{"compound": "MgHgSe2", "space_group": "P-4m2", "method": "vdW-DF-C09", "remark": "doubtful: it includes the strain energy of another functional's geometry", "excess enthalpy over a mechanical mixture of F-43m MgSe and F-43m HgSe [meV atom⁻¹]": 8.415}
{"compound": "Cd3SSeTe", "space_group": "Imm2", "method": "Stillinger-Weber (force field)", "remark": "without LO-TO splitting", "highest optical phonon frequency at Γ [cm⁻¹]": 363}
{"compound": "Sr2Ru4Ge2AsP", "space_group": "Amm2", "system": "-1% biaxial strain in the (100) plane", "method": "r2SCAN+rVV10", "density of states within about 0.2 eV of the Fermi energy [states/eV per atom]": 0.427}
{"compound": "MgCd2Zn3Se6", "space_group": "P3m1", "system": "with the lattice vectors of MgCd2Zn3S6", "method": "B3LYP", "computed min. direct gap [eV]": 2.391}
{"compound": "ordered Rb0.5Na2.5P", "space_group": "P3m1", "method": "r2SCAN", "remark": "without LO-TO splitting", "highest optical phonon frequency at Γ [cm⁻¹]": 250}
{"compound": "Mg2ZrN2", "space_group": "P-3m1", "system": "-1% axial strain in the [0001] direction", "method": "PET-OMat-S (machine-learned potential)", "remark": "without LO-TO splitting", "highest optical phonon frequency at Γ [cm⁻¹]": 471}
{"compound": "ordered Sn0.1Si0.9", "space_group": "Imm2", "method": "PET-OMAD-S (machine-learned potential)", "compression modulus [GPa]": 81}
{"compound": "NbAsS", "space_group": "Immm", "method": "PBEsol", "lattice parameter a [Å]": 3.469, "lattice constant b [Å]": 4.963, "c-axis lattice parameter [Å]": 11.86, "volumetric mass density [g/cm3]": 6.500, "average nearest-neighbor distance [Å]": 2.508, "shortest center-to-vertex distance in the S coordination polyhedron [Å]": 2.546}
{"compound": "PbSi3", "space_group": "C2/m", "method": "PBEsol", "cell volume per atom [Å³/atom]": 24}
{"compound": "SrPbMo2O8", "space_group": "I-4", "method": "PBEsol", "hole effective mass (harmonic mean over directions) [m_e]": 1.972, "arithmetic mean of the Voigt and Reuss shear moduli [GPa]": 29.51, "E_VRH [GPa]": 78.06, "highest zone-center phonon frequency of the computed cell [cm⁻¹]": 871.6, "excess enthalpy over a mechanical mixture of I41/a PbMoO4 and I41/a SrMoO4 [meV atom⁻¹]": -0.508, "Poisson's ratio νH in the Hill approximation": 0.323}
{"compound": "MoRu2", "space_group": "P63/mmc", "method": "HSE06", "computed bandgap energy [eV]": 0.0}
{"compound": "chalcopyrite copper gallium telluride", "space_group": "I-42d", "method": "r2SCAN+rVV10+SOC", "cell volume per atom [Å³/atom]": 27}